| formula | space group | method | remark | theoretical density [g/cc] | mean nearest-neighbour distance [Å] | a [Å] | c-axis lattice parameter [Å] | mean distance d$_{avg}$ of the 16 nearest atoms from the W site [Å] | lab value |
|---|---|---|---|---|---|---|---|---|---|
| WFe$_2$ | #194 | PBE | doubtful | 13.37 | 2.446 | 4.668 | 7.781 | 2.785 | a = 4.737, c = 7.694 Å (λ, MgZn2 type, annealed at 1000 C, X-ray diffraction) |